First-principles data

Formula & System & Functional & Remark & Result \\
\hline
O-site F dopant in low-density a-InGaZnO₄ (5.53 g/cc) & O site originally coordinated by Zn (1.96 Å) and two In (2.05 and 2.07 Å) & DD-PBE0 & a learned potential made the glass; not checked against measurements; one site in one model & energy change on filling the oxygen vacancy from ½F₂ (charge 0 before and +1 after, Fermi level at the conduction band edge, negative if favourable) -3.85 eV; energy change on filling the oxygen vacancy from ½F₂ (charge +2 before and +1 after, Fermi level at the conduction band edge, negative if favourable) -5.72 eV \\
nitrogen-on-oxygen substitutional defect in amorphous indium-gallium-zinc oxide (In:Ga:Zn molar ratio of 2:1:2) & O site, original bond lengths 1.82 Å (Ga) and 2.17, 2.27, 2.31 Å (In) & DD-PBE0 & a learned potential made the glass; not checked against measurements, and a related check on crystals missed; one site in one model & energy change on filling the oxygen vacancy from ½N₂ (charge 0 before and -1 after, Fermi level at the conduction band edge, negative if favourable) -0.66 eV; energy change on filling the oxygen vacancy from ½N₂ (charge +2 before and -1 after, Fermi level at the conduction band edge, negative if favourable) -1.38 eV \\
Cl dopant at the O site of amorphous In-Ga-O with cation ratio In:Ga = 3:1 & on a host O site, original nearest neighbours Ga (1.84 Å), Ga (1.98 Å), In (2.24 Å) and In (2.43 Å) & r2SCAN meta-GGA & a learned potential made the glass; not checked against measurements; one site in one model; includes a lasting rearrangement of the glass & energy change on filling the oxygen vacancy from ½Cl₂ (charge 0 before and +1 after, Fermi level at the conduction band edge, negative if favourable) -2.05 eV; energy change on filling the oxygen vacancy from ½Cl₂ (charge +2 before and +1 after, Fermi level at the conduction band edge, negative if favourable) -0.81 eV \\
Cl dopant at the O site of amorphous In-Ga-O with cation ratio In:Ga = 2:1 & on a host O site, original nearest neighbours Ga (1.87 Å), Ga (1.89 Å), In (2.41 Å) and In (2.47 Å) & HSE06 (relaxed in HSE06) & a learned potential made the glass; not checked against measurements; one site in one model & energy change on filling the oxygen vacancy from ½Cl₂ (charge 0 before and +1 after, Fermi level at the conduction band edge, negative if favourable) -1.77 eV \\